[DFT (PBEsol)] rhombohedral Ga2Al5Sb7 (space group R3m): lowest optical phonon at the zone centre (negative if imaginary) = 27.22 cm⁻¹
[DFT (PBEsol)] monoclinic PtPdRu6Si4 (space group Pm): energy of formation = -0.47 eV per atom
[DFT (PBEsol)] monoclinic Ti8C2N3 (space group C2/m), under an applied pressure of 6 GPa: volume = 11.3 Å³ per atom
[r2SCAN meta-GGA] C54 TiGe2 (space group Fddd), +3% uniaxial strain along [010], other dimensions held: mean distance to the nearest neighbour = 2.623 Å, shortest distance from Ge to its first shell of neighbours = 2.623 Å, longest distance from Ge to its first shell of neighbours = 3.002 Å